Calculated properties

Ba<sub>6</sub>SrZrB<sub>6</sub>O<sub>18</sub> (R-3) by G0W0 from r2SCAN -> calculated G₀W₀ gap 7.06 eV
CaGa<sub>2</sub>S<sub>4</sub> (calcium gallium sulfide) (Cccm) by r²SCAN -> formation enthalpy -1.3 eV per atom
MgGa<sub>2</sub>S<sub>4</sub> (magnesium gallium sulfide) (Imma) by a fit to the RPA's screening (on r2SCAN's bands) -> inverse screening length 1.28 Å⁻¹
MgHgZn<sub>2</sub>Se<sub>4</sub> (magnesium mercury zinc selenide) (I-4) by r2SCAN+rVV10 -> theoretical density 5.62 g cm⁻³, energy above the lowest-energy combination of other phases 21 meV/atom, cohesive energy (E<sub>coh</sub>) 2.90 eV per atom
Nd5Co2O12 (C2/m), (11-1) surface by r²SCAN -> γ<sub>surf</sub> 0.9 J/m^2
PrCuGe<sub>2</sub> (praseodymium copper germanide) (Cmcm), (131) facet by r2SCAN+rVV10 -> vacuum work function 4.0 eV
ordered Hf<sub>2.5</sub>Zr<sub>0.5</sub>N<sub>2</sub> (C2/m) by r2SCAN+rVV10 -> net spin moment 0.0 μ_B/atom
TiNb<sub>2</sub>C<sub>2</sub> (titanium niobium carbide) (R-3m), (01-15) facet by r²SCAN -> vacuum work function 4.3 eV
InGa3Se4 (P3m1), (01-17) surface by r2SCAN+rVV10 (remark: may be polar) -> γ<sub>surf</sub> 0.7 J/m^2
HfZr<sub>5</sub>N<sub>5</sub> (hafnium zirconium nitride) (C2/m), fluorine interstitial defect (F<sub>i</sub>) by r²SCAN -> F–host binding energy for a single guest atom 3.06 eV, change in cell volume induced by one extra fluorine atom 3.0 Å³, change in total magnetic moment of the cell on adding one F atom 0.00 Bohr magnetons
tetragonal Co₂PrGe₂ (I4/mmm), (116) facet by r²SCAN -> vacuum work function 3.9 eV
BaMgGe (barium magnesium germanide) (P4/nmm) by r2SCAN+rVV10 -> formation enthalpy -0.7 eV per atom
Ti<sub>15</sub>ZrSr<sub>8</sub>Ba<sub>8</sub>O<sub>48</sub> (Imm2), (001) facet by r²SCAN -> γ<sub>surf</sub> 1.1 J/m^2
intermetallic Mg<sub>3</sub>TiNi<sub>2</sub> (Fd-3m), (111) facet by RPBE -> DFT (RPBE) adsorption energy for C* 1.89 eV
SnBe<sub>2</sub>GeP<sub>4</sub> (I-4), iron-on-germanium substitution (Fe<sub>Ge</sub>) by r2SCAN, against HSE06's band edges -> donor ionisation energy (E<sub>C</sub> − E<sub>D</sub>) 1.57 eV, acceptor transition level relative to the valence band maximum 0.52 eV, deepest defect transition level, from the nearer of the VBM and CBM 0.52 eV
SnHgAg<sub>2</sub>Te<sub>2</sub>Se<sub>2</sub> (P1), (010) facet by r2SCAN+rVV10 -> γ<sub>surf</sub> 0.4 J/m^2
Sr<sub>5</sub>Sn<sub>2</sub>P<sub>6</sub> (strontium tin phosphide) (Pbam) by r²SCAN -> r2SCAN-calculated ε<sub>inf</sub> 8.52
Ca<sub>2</sub>PF (Pmmn) by the study of doping limits (r2SCAN, against HSE06's band edges) -> upper limit of the Fermi level under n-type doping, measured down from the CBM -0.04 eV
CdSiAsP (Cc), (42-1) facet by r2SCAN+rVV10 -> γ<sub>surf</sub> 0.9 J/m^2
KAgHfTe<sub>3</sub> (potassium silver hafnium telluride) (P2<sub>1</sub>/m) by r2SCAN+rVV10 -> V/N 30 A^3/atom
intermetallic LaAu<sub>2</sub> (Imma), (011) facet by PBEsol -> γ<sub>surf</sub> 0.9 J/m^2
MoRu4Al3 (I4/mmm) by r²SCAN -> shear modulus of elasticity 127 GPa, Young's modulus (Y) 325 GPa
intermetallic Nb<sub>4</sub>Mo<sub>3</sub>Ru (Pmmm), (010) facet by r²SCAN -> γ<sub>surf</sub> 2.8 J/m^2
PtZn2Ga (P63/mmc) by r²SCAN -> theoretical density 10.51 g cm⁻³, energy above the lowest-energy combination of other phases 2 meV/atom, cohesive energy (E<sub>coh</sub>) 3.33 eV per atom, DOS at the Fermi level 0.21 per eV per atom
Ca2Ni2H5 (P4/mmm) by r²SCAN -> theoretical density 3.93 g cm⁻³, energy above the lowest-energy combination of other phases 29 meV/atom, cohesive energy (E<sub>coh</sub>) 3.28 eV per atom, DOS at the Fermi level 0.22 per eV per atom
NiAs-type NiTe (P63/mmc) by r²SCAN (remark: the magnetic order is undecided) -> largest atomic magnetic moment 0.46 Bohr magnetons, magnetization 0.00 T, abs((N_↑ − N_↓)/(N_↑ + N_↓)) at E<sub>F</sub> 0.00 %, E(lowest non-FM order) − E(FM) -2 meV per magnetic atom
YAgTe<sub>2</sub> (yttrium silver telluride) (R-3m) by r2SCAN+rVV10 -> net spin moment 0.0 μ_B/atom
HfTi2N4 (Cmcm) by HSE06 -> calculated bandgap 0.0 eV
Sc<sub>6</sub>SeS<sub>5</sub> (C2/m) by r2SCAN+rVV10 -> net spin moment 0.0 μ_B/atom
α-AlNaO<sub>2</sub> by r2SCAN+rVV10 -> formation enthalpy -2.8 eV per atom; vs experimental value: AlNaO2 (Pna21): formation enthalpy = -1137.3 kJ/mol, or -2.9468 eV/atom (298 K)
BaWO4 (P21/c) by DD-r2SCANH with spin-orbit coupling -> minimum direct energy gap less the fundamental gap with the dielectric-dependent hybrid DD-r²SCANH 0.09 eV
Al<sub>7</sub>SbC<sub>32</sub>N<sub>16</sub>H<sub>32</sub>Br<sub>24</sub> (C2) by DD-r2SCANH with spin-orbit coupling -> calculated bandgap 3.9 eV